DFT results

## β-Si3N4(0001) surface with 6.0 OH/nm² and 6.0 NH/nm², ordered monolayer of the aminosilane C15H33NSi (O-H* + R-SiMe2(NMe2) → O-SiMe2R* + HNMe2, R = undec-10-enyl), 2 molecules/nm², 1 per cell
BEEF-vdW on rev-vdW-DF2 geometries results
remark: this kind of calculation missed its lab check; such changes were mostly too negative
work function shift relative to the uncoated surface, from the vacuum potential step in the absence of band bending: -0.98 eV

## amorphous InGaO_x (In/Ga = 2/1), O atom (bonded to 1 In and 2 Ga; 2.94 Å from the defect) at interstitial H (charge +1; as a hydroxyl; nearest metals In at 2.5 Å, Ga at 2.6 Å, In at 2.6 Å, Ga at 2.8 Å and In at 2.8 Å)
LAK on r2SCAN geometries results
remark: such values missed their lab check; a learned potential made the glass
¹⁷O quadrupole coupling C_Q (eQV_zz/h): 6.06 MHz